According to HSE06-D3(BJ) on r²SCAN+rVV10 geometries, a bilayer of GaSe-type In2SSe (S-In-In-Se from the bottom) on GaSe-type In2SSe (Se-In-In-S from the bottom) in AbbA AbbA stacking (sites lettered from the bottom, anions in capitals) (remark: not checked against measurements; sensitive to the layer spacing, which this method didn't relax) has a relative energy with respect to AbbA BccB stacking of 139.11 meV per unit cell. According to r²SCAN+rVV10, a bilayer of GaSe-type Ga2SSe (S-Ga-Ga-Se from the bottom) on GaS with its upper layer shifted 5/12 of the cell's long diagonal from AbbA AbbA stacking (sites lettered from the bottom, anions in capitals, strained to a common lattice, AbbA BccB is at 1/3) (remark: not checked against measurements) has a relative energy with respect to AbbA BccB stacking of 8.07 meV per unit cell, an interlayer gap Δz between the interfacial atomic planes of 3.242 Å and an electrostatic potential offset between vacuum plateaus (top minus bottom) of 209.9 mV. According to r²SCAN+rVV10, a parallel bilayer of GaS midway between AbbA BccB and AbbA CaaC stacking (at +2% biaxial strain, sites lettered from the bottom, anions in capitals) (remark: not checked against measurements) has a relative energy with respect to AbbA BccB stacking of 14.95 meV per unit cell and an interlayer gap Δz between the interfacial atomic planes of 3.281 Å. According to r²SCAN+rVV10, a bilayer of GaSe-type GaInS2 (S-In-Ga-S from the bottom) on GaSe-type GaInS2 (S-Ga-In-S from the bottom) with its upper layer shifted 5/12 of the cell's long diagonal from AbbA AbbA stacking (sites lettered from the bottom, anions in capitals, AbbA BccB is at 1/3) (remark: not checked against measurements) has a relative energy with respect to AbbA BccB stacking of 8.11 meV per unit cell, an interlayer gap Δz between the interfacial atomic planes of 3.147 Å and an electrostatic potential offset between vacuum plateaus (top minus bottom) of 2.6 mV.